Calculated properties

Task: estimate the DD-r²SCAN result for Au on Si's site next to interstitial H in diamond cubic Si (space group Fd-3m) (net spin 1 μB at charge +1 and 2 μB at charge 0) (remark: the spin is unsure; from an extrapolated curve; such barriers missed their lab check, and real ones can be far lower).
Answer: classical hole trapping barrier from configuration-coordinate potential energy curves, defect charge 0 before capture 0.06 eV

Task: estimate the r²SCAN+rVV10 result for a surface Ir atom (bonded to 9 Ir, and to O of the adsorbate; 0.1 Å above the adsorbate-free surface's top heavy atom) beside intact adsorbed EtOH on pristine Ir(111) (coverage 0.98 per nm²).
Answer: Ir-Ir bond length (min) 2.70 Å, maximum Ir–Ir bond length 2.74 Å and length of the Ir-O bond to the adsorbed species 2.24 Å

Q: What does ωB97M-V//r²SCAN+rVV10 give for SiMe4 adsorbed on Si0.5Ge0.5(100)-(2×1), with one Cl on each dimer atom (coverage 0.82 per nm², intact) (remark: not checked against measurements; one random arrangement of the alloy)?
A: The adsorbate binding energy E_b (more negative = stronger binding) is -0.32 eV.

Q: What does r2SCAN meta-GGA give for a free-standing 0.61 nm diameter [110] nanowire of ZrN (space group Fm-3m) (8 atoms per repeat, as Zr4N4) (remark: magnetic here, unlike the bulk, perhaps spuriously)?
A: The max. site magnetic moment is 0.41 Bohr magnetons, the minimum local magnetic moment (negative if antiparallel to the largest) is -0.41 Bohr magnetons and the sum of local magnetic moments per 8-atom cell is 0.00 Bohr magnetons.

Q: What does HSE06 on r²SCAN geometries give for a Ga atom (with a share of the trapped electrons; neighbours O at 1.83, 1.89 and 1.97 Å; nearest metal Ga at 2.45 Å; 1.73 Å from the defect) at an O vacancy (charge 0; the missing O was bonded to 3 Ga; nearest metals Ga at 1.3 Å, Ga at 1.7 Å, Ga at 3.0 Å, Ga at 3.2 Å and Ga at 3.3 Å) in Ga₂O₃ (amorphous) (remark: such values missed their lab check; a learned potential made the glass; includes a lasting rearrangement of the glass)?
A: The ⁷¹Ga quadrupolar coupling constant C_Q is -35.1 MHz and the quadrupolar asymmetry parameter η_Q is 0.24.

Task: estimate the RPBE//rev-vdW-DF2 result for the reaction CH3CH(CH2)NCHCNC(CH2)CH2* + O* → CH3CH(CH)NCHCNC(CH2)CH2* + OH* on Ni(111) (remark: not checked against measurements).
Answer: reaction energy with each species adsorbed separately 0.10 eV

Q: What does HSE06 hybrid DFT give for K_{Ga} in wurtzite GaN?
A: The max. stable charge state q is 1 e and the lowest stable defect charge state is -2 e.

Q: What does HSE06 ΔSCF on r²SCAN+rVV10 geometries give for a Hf atom (in C7H13HfN2; bonded to 2 N and 5 C, and to N of the surface) of the adsorbed product of the step N-Hf(C5H5)(NMe2)2* + NH3 → N-Hf(C5H5)(NH2)(NMe2)* + HNMe2 (earlier: HfCp(NMe2)3 binds at N-H and loses NMe2 as HNMe2) on (0001) face of beta-Si₃N₄ bearing 6.0 NH₂ and 6.0 NH species per square nanometre (coverage 0.67 per nm²) (remark: not checked against measurements; the product may have lower forms; less sure for a transition metal in a compound)?
A: The hafnium 4f7/2 binding energy minus that of hafnium bonded to 3 nitrogen and 5 carbon atoms in gaseous HfCp(NMe2)3 is -0.92 eV.

Task: estimate the r²SCAN+rVV10//rev-vdW-DF2 result for the reaction CH3C(O)NCH* + O* → CH3C(O)NC* + OH* on Co(0001) (remark: the same calculation in rev-vdW-DF2 missed its lab check; a lower path, on which other bonds change too, may exist).
Answer: E_act vs. separately adsorbed reactants 1.34 eV

Task: estimate the rev-vdW-DF2 result for the elementary step H₂* → 2H* on Ru(101̄5) with an O precoverage of 11.8 × 10¹⁴ atoms/cm² (1.35 nm² cell) (remark: not checked against measurements; the search may have missed a lower arrangement of the layer).
Answer: reaction energy with each species adsorbed separately 0.09 eV

Q: What does LDA on r²SCAN+rVV10 geometries give for polar o-HfO₂ (110) (bulk Pmn2_1, free-standing slab, 5 cation layers) (indexed on a 3.4 × 5.1 × 3.8 Å cell, in-plane lattice relaxed, with areas as cut, bare) (remark: not checked against measurements; the film left that phase as it relaxed, and what it became depends on the search)?
A: The surface excess energy per unit area relative to the parent crystal, averaged over both sides is 1.217 J/m², the relative energy with the bulk monoclinic (P21/c) phase set to zero is 455.3 meV per cation and the abs(E_vac(top face) − E_vac(bottom face)) is 0.00 eV.

Q: What does detailed balance with unit sticking on RPBE//rev-vdW-DF2 give for WOCl₄ adsorbed on the Si-terminated (112) surface of tetragonal WSi₂ (remark: the same calculation in rev-vdW-DF2 missed its lab check on binding energies; some starts fell apart, so it may be short-lived)?
A: The log10 of the desorption rate constant in s⁻¹ at 200 °C is 9.4, the log10 of the desorption rate constant in s⁻¹ at 300 °C is 10.8 and the log10 of the desorption rate constant in s⁻¹ at 400 °C is 11.7.